## platinum(IV) selenide, 2D form, on the lattice of PtS2
PBEsol results
average nearest-neighbor distance ⟨dNN⟩: 2.474 Å
thickness excluding van der Waals radii: 2.798 Å
mean Se-site bond distance (CN = 3): 2.474 Å

## SnC2O6 (C2)
PBEsol results
effective mass of electrons: 0.67 mₑ

## CoRu2Ni (Cm)
SevenNet-l3i5 (machine-learned potential) results
formation energy per atom: 0.16 eV/atom

## ZrSiC2 (P3m1)
MACE-MPA-0 (machine-learned potential) results
elastic stiffness coefficient c44: 12.98 GPa

## lanthanum scandium oxide (P3m1)
PBE results
lowest optical-branch frequency at the BZ center (negative for an imaginary mode): 127.1 cm^-1

## GaScO3 (R-3c)
HSE06 results
computed min. direct gap: 4.969 eV

## wurtzite lithium chloride, -2.4% biaxial strain in the (0001) plane
PBE results
strain-induced change in total energy: 3.132 meV/atom
average in-plane stress (tensile positive): -1.053 GPa

## SnSiGeO6 (P1), -3% biaxial strain in the (001) plane
r2SCAN results
cell parameter a: 4.735 Å
b-axis lattice constant: 5.029 Å
cell parameter along the c axis: 5.835 Å
calculated density: 4.243 g/cm3
average nearest-neighbor distance ⟨dNN⟩: 1.695 Å
distance from germanium to the closest atom in its first coordination shell: 1.730 Å